DFT results

crystal  symmetry  case  method  remark  result
Ti$_5$Al  Cmmm  -  TM  -  mean atomic volume 16.7 Å³/atom
MnIn  Pm$\bar{3}$m  -  LDA  not the ground state  D(E) averaged from about 0.4 eV below to about 0.4 eV above E$_F$ 1.325 states/eV per atom; largest local spin magnetic moment μ$_{spin}$ 3.025 μ_B
Mg$_2$Al$_2$S$_2$Se$_3$  P$\bar{3}$m1  -  rVV10  -  formation energy per atom -1.19 eV atom⁻¹
NaVI$_3$  P6$_3$/mmc  -  PBEsol  not the ground state  formation energy per atom -0.80 eV atom⁻¹
Ba$_3$Se$_2$Te  P$\bar{3}$m1  -  DD-RSH-CAM  -  computed band gap 2.88 eV
Ca$_2$Pt$_3$Au$_3$Al$_4$  Cmmm  -  LDA  doubtful: it includes the strain energy of another functional's geometry  E$_{mix}$ (ref. CaPt$_3$Al$_2$ and CaAu$_3$Al$_2$, both P6/mmm) 22.52 meV atom⁻¹
LiNi$_2$P$_2$  I4/mmm  +1.5% biaxial strain in the (001) plane  SG4  -  min. optical phonon freq. at Γ (imag. as negative) 154.7 cm^-1
Ca$_3$PtO$_4$  I4/mmm  -  HSE06  -  formation energy per atom -2.26 eV atom⁻¹
ZrTi3Mo6Cr2  R3m  -  PBEsol  -  incompressibility 206 GPa
VAgGa  P4/nmm  -  PBEsol+DMFT  -  computed band gap 0.00 eV
Hf$_5$Cd  P4/mmm  +2% uniaxial strain along [100]  HSE06  -  computed band gap 0.00 eV
Sr$_2$CaRuO$_6$  I4/m  -  SevenNet-0 (machine-learned potential)  -  mean atomic volume 14.0 Å³/atom